Computed values

Formula	Space group	Method	Result
L12 LaPd3	-	r²SCAN	plasma energy 4.6 eV; root mean square Fermi speed 0.81 ×10⁶ m/s; coupling weighted logarithmic mean phonon energy 12 meV; coupling weighted root mean square phonon energy 13 meV; lambda times mean square phonon energy 22 meV²; phonon energy below which half of lambda lies 11 meV
cubic GdTl3	Pm-3m	GGA-PBEsol	plasma energy (carriers by spin, each) 3.6 eV; states at Fermi level (carriers by spin, each) 0.34 per eV per atom; electron phonon coupling lambda (carriers by spin, each) 0.39; transport electron phonon coupling (carriers by spin, each) 0.42
rhombohedral Sr2N	R-3m	r²SCAN	plasma energy 2.6 eV; root mean square Fermi speed 0.52 ×10⁶ m/s; states of both spins at Fermi level 0.29 per eV per atom; electron phonon coupling lambda 0.08; transport electron phonon coupling 0.05; phonon energy below which half of the transport coupling lies 18 meV
orthorhombic TbNiAl2	Cmcm	r²SCAN	plasma energy 3.9 eV; root mean square Fermi speed 0.51 ×10⁶ m/s; coupling weighted logarithmic mean phonon energy 18 meV; coupling weighted root mean square phonon energy 24 meV; lambda times mean square phonon energy 150 meV²; phonon energy below which half of lambda lies 19 meV
cubic Mn9Co7	Pm-3m	GGA-PBEsol	plasma energy (carriers by spin, majority) 2.7 eV; states at Fermi level (carriers by spin, majority) 0.67 per eV per atom; electron phonon coupling lambda (carriers by spin, majority) 0.28; transport electron phonon coupling (carriers by spin, majority) 0.31; plasma energy (carriers by spin, minority) 2.1 eV; states at Fermi level (carriers by spin, minority) 0.093 per eV per atom
Mg3Pt2Au	P4/mmm	r²SCAN	plasma energy 6.7 eV; root mean square Fermi speed 1.08 ×10⁶ m/s; states of both spins at Fermi level 0.24 per eV per atom; electron phonon coupling lambda 0.22; transport electron phonon coupling 0.22; phonon energy below which half of the transport coupling lies 8.3 meV
tetragonal La2NiPt3Si4	P-4m2	PBEsol + SOC	plasma energy (a) 4.6 eV; plasma energy (c) 2.1 eV
Sc6Te2S	C2/m	r²SCAN	plasma energy 2.3 eV; root mean square Fermi speed 0.25 ×10⁶ m/s; states of both spins at Fermi level 0.70 per eV per atom; electron phonon coupling lambda 0.37; transport electron phonon coupling 0.41; phonon energy below which half of the transport coupling lies 18 meV
tetragonal SrRu2Ge2	I4/mmm	r²SCAN	plasma energy 2.8 eV; root mean square Fermi speed 0.40 ×10⁶ m/s; states of both spins at Fermi level 0.37 per eV per atom; electron phonon coupling lambda 0.21; transport electron phonon coupling 0.20; phonon energy below which half of the transport coupling lies 15 meV
tetragonal ScB4	P4/mbm	r²SCAN	plasma energy (a) 2.8 eV; plasma energy (c) 4.2 eV
orthorhombic Ni2Ge	Pnma	r²SCAN	plasma energy (a) 4.2 eV; plasma energy (b) 4.3 eV; plasma energy (c) 4.0 eV
Heusler LiNi2Ge	-	r²SCAN	plasma energy 6.5 eV; root mean square Fermi speed 0.55 ×10⁶ m/s; states of both spins at Fermi level 0.59 per eV per atom; electron phonon coupling lambda 0.36; transport electron phonon coupling 0.39; phonon energy below which half of the transport coupling lies 16 meV
L12 ScIr3	Pm-3m	r²SCAN	plasma energy 6.4 eV; root mean square Fermi speed 0.45 ×10⁶ m/s; states of both spins at Fermi level 1.19 per eV per atom; electron phonon coupling lambda 0.87; transport electron phonon coupling 0.89; phonon energy below which half of the transport coupling lies 14 meV
tetragonal Ti4PdZn	P4/mmm	r²SCAN	plasma energy (a) 3.9 eV; plasma energy (c) 2.8 eV
orthorhombic TiTaB2	Amm2	r²SCAN	plasma energy (a) 6.7 eV; plasma energy (b) 4.0 eV; plasma energy (c) 3.8 eV
tetragonal CaGa2Al2	I4/mmm	r²SCAN	plasma energy 4.7 eV; root mean square Fermi speed 0.73 ×10⁶ m/s; states of both spins at Fermi level 0.31 per eV per atom; electron phonon coupling lambda 0.50; transport electron phonon coupling 0.51; phonon energy below which half of the transport coupling lies 13 meV